Calculated properties

Ta15W (Pm-3m), Nb substituting for Ta (site 1 of 4), 1 in 30 | r2SCAN meta-GGA | DOS within ~0.4 eV of EF 1.203 states/eV per atom
monoclinic TiNb5C6 (C2/m, #12) | DFT (PBEsol) | DOS within ~0.4 eV of EF 0.346 states/eV per atom | Voigt–Reuss–Hill shear modulus 214.1 GPa | polycrystalline Young's modulus (Hill) 522.8 GPa | polycrystalline Poisson's ratio ν (Hill average) 0.221 | longitudinal sound speed in the polycrystalline material 8.950 km s⁻¹ | speed of sound (shear waves, polycrystal) 5.357 km s⁻¹
trigonal AlMn8Hf3 (P3m1, #156) | r2SCAN meta-GGA | DOS within ~0.4 eV of EF 0.823 states/eV per atom | spin polarization near the Fermi level 11.84 % | largest local magnetic moment (spin contribution) 2.519 μB
Sr2Ga3 (Cmcm), neutral Ga vacancy (site 2 of 3), 50-atom cell | HSE06 hybrid DFT | DOS within ~0.4 eV of EF 0.431 states/eV per atom
orthorhombic Mo2ZrHf3Si4 (Amm2, #38) | r2SCAN meta-GGA | DOS within ~0.4 eV of EF 0.335 states/eV per atom | Voigt–Reuss–Hill shear modulus 116.3 GPa | polycrystalline Young's modulus (Hill) 287.1 GPa | excess enthalpy over a mechanical mixture of P4/mbm Hf2MoSi2 and P4/mbm Zr2MoSi2 0.442 meV/atom | polycrystalline Poisson's ratio ν (Hill average) 0.234 | longitudinal sound speed in the polycrystalline material 6.019 km s⁻¹
hexagonal InHf2N (P63/mmc, #194) | r2SCAN meta-GGA | DOS within ~0.4 eV of EF 0.334 states/eV per atom
BaSrMgTaO6 (F-43m), neutral O vacancy, 40-atom cell | DFT (PBEsol) | DOS within ~0.4 eV of EF 0.548 states/eV per atom
tetragonal Ni5AgSe8 (I-4m2, #119), neutral antisite selenium on the nickel sublattice (4-fold site), 28-atom host supercell | DFT-LDA | DOS within ~0.4 eV of EF 0.590 states/eV per atom
orthorhombic Ni2Co2Pd2Ge3 (Amm2, #38) | DFT (PBEsol) | DOS within ~0.4 eV of EF 0.862 states/eV per atom | spin polarization near the Fermi level -11.27 % | largest local magnetic moment (spin contribution) 0.370 μB
cubic InPt7 (Fm-3m, #225), silver-for-indium substitution, 1 out of 4 | r2SCAN+SOC | DOS within ~0.4 eV of EF 0.957 states/eV per atom
monoclinic Y2Sc2GeBiTe2 (P2/m, #10) | r2SCAN meta-GGA | DOS within ~0.4 eV of EF 0.351 states/eV per atom | Voigt–Reuss–Hill shear modulus 39.93 GPa | polycrystalline Young's modulus (Hill) 99.00 GPa | excess enthalpy over a mechanical mixture of P2/m Sc4GeBiTe2 and P2/m Y4GeBiTe2 40.19 meV/atom | polycrystalline Poisson's ratio ν (Hill average) 0.240 | longitudinal sound speed in the polycrystalline material 4.368 km s⁻¹
tetragonal ordered Ta0.875Nb0.125 (I4/mmm, #139), zirconium-for-tantalum substitution (site 1 of 3), x_Zr = 7.14% | r2SCAN meta-GGA | DOS within ~0.4 eV of EF 1.332 states/eV per atom